First-principles data

crystal & space group & case & functional & result \\
\hline
Rh2WO6 & P42/mnm & temperature: 300 & r2SCAN+U & phonon thermal conductivity in the c direction at 300 K from the BTE with r2SCAN+U force constants 14.30 W/(m·K) \\
PtK2H4 & P4/mmm & carriers: electrons & a thermal average over PBEsol's bands (fitted to HSE06's, with spin-orbit coupling) & conduction-band conductivity mass m*_σ based on HSE06 band energies 0.322 mₑ \\